DFT results

Q: What does optB88-vdW give for SnCuSr (P63/mmc, No. 194)?
A: The bulk elastic modulus is 42 GPa.

Q: What does PET-OMat-S (machine-learned potential) give for ordered ScSe0.5S0.5 (R-3m, No. 166)?
A: The bulk elastic modulus is 87 GPa.

Q: What does DFT-PBEsol give for Ni2CoFe (P4/mmm, No. 123)?
A: The bulk elastic modulus is 229 GPa.

Task: estimate the optB88-vdW result for H2HgF4 (C2/m, No. 12).
Answer: bulk elastic modulus 37 GPa

Task: estimate the DFT-PBEsol result for LiPbSeI (R3m).
Answer: bulk elastic modulus 30 GPa

Task: estimate the PET-OMat-S (machine-learned potential) result for NiTiBaAs2 (I-4m2, No. 119).
Answer: bulk elastic modulus 60 GPa

Task: estimate the DFT-HSE06 result for ordered Ga1.5Al0.5NP (P3m1, No. 156).
Answer: bulk elastic modulus 121 GPa

Q: What does r²SCAN+D3(BJ) give for BiSbTe5 (Cm, No. 8)?
A: The bulk elastic modulus is 11 GPa.

Task: estimate the DFT-PBEsol result for ordered CdSn0.5Si0.5P2 (I-4, No. 82).
Answer: bulk elastic modulus 73 GPa

Task: estimate the AFQMC result for zinc-blende BeSe (F-43m).
Answer: bulk elastic modulus 83 GPa
In the lab, BeSe (F-43m) shows a bulk modulus of 92 GPa (zincblende).

Task: estimate the DFT-PBEsol result for Ta2AlLuO8 (Cmmm, No. 65).
Answer: bulk elastic modulus 202 GPa

Q: What does MACE-MPA-0 (machine-learned potential) give for SnBaSc2O6 (R3, No. 146)?
A: The bulk elastic modulus is 125 GPa.

Q: What does HSE12 give for Zn2Mg4S4TeSe (Cm, No. 8)?
A: The bulk elastic modulus is 58 GPa.

Task: estimate the PET-OMAD-S (machine-learned potential) result for ZnLiCsTe2 (I-4m2, No. 119).
Answer: bulk elastic modulus 21 GPa

Task: estimate the SevenNet-l3i5+D3(BJ) (machine-learned potential) result for NbLuS2O2 (C2, No. 5).
Answer: bulk elastic modulus 101 GPa

Task: estimate the MACE-MPA-0 (machine-learned potential) result for WVN (P31m, No. 157).
Answer: bulk elastic modulus 231 GPa

Q: What does DFT-PBEsol give for Zr2Pt2GaSb (I-42d)?
A: The bulk elastic modulus is 148 GPa.

Q: What does PET-OMat-S (machine-learned potential) give for NiK2Sr2O2Se2 (I4/mmm, No. 139)?
A: The bulk elastic modulus is 48 GPa.

Q: What does DFT-PBEsol give for Y2Ni4Si2AsP (Amm2)?
A: The bulk elastic modulus is 150 GPa.

Q: What does MACE-MPA-0 (machine-learned potential) give for HfFeNiSi2 (I-4m2)?
A: The bulk elastic modulus is 173 GPa.

Task: estimate the DFT-PBEsol result for ordered Rb1.25Na0.75S (Pm, No. 6).
Answer: bulk elastic modulus 21 GPa

Q: What does DFT-PBEsol give for Mo3Nb2Ta (Amm2, No. 38)?
A: The bulk elastic modulus is 234 GPa.

Task: estimate the DFT-PBEsol result for NiTa (P4/nmm, No. 129).
Answer: bulk elastic modulus 230 GPa

Q: What does LDA+SOC give for YKFr2Br6 (Fm-3m, No. 225)?
A: The bulk elastic modulus is 20 GPa.

Task: estimate the MACE-MPA-0 (machine-learned potential) result for ordered BeCd0.5Zn0.5O2 (P3m1, No. 156).
Answer: bulk elastic modulus 137 GPa

Q: What does DFT-PBEsol give for Sc4GeSe2S (P2/m, No. 10)?
A: The bulk elastic modulus is 90 GPa.

Task: estimate the rVV10 result for TiGeSn2S4Se4 (P1) (remark: doubtful: it relaxed to a cell whose proportions differ from the given one's by over 8%).
Answer: bulk elastic modulus 32 GPa

Q: What does DFT-PBEsol give for CaY2InN (P4/mmm)?
A: The bulk elastic modulus is 81 GPa.

Task: estimate the DFT-r2SCAN result for SbInTe2 (R-3m, No. 166).
Answer: bulk elastic modulus 36 GPa

Q: What does PET-MAD-S 1.6 (machine-learned potential) give for SnZnF6 (P312, No. 149)?
A: The bulk elastic modulus is 54 GPa.

Task: estimate the DFT-PBEsol result for Ga3IrSr (I4mm, No. 107).
Answer: bulk elastic modulus 76 GPa

Q: What does DFT-HSE06 give for HfTiAu (P4/nmm)?
A: The bulk elastic modulus is 143 GPa.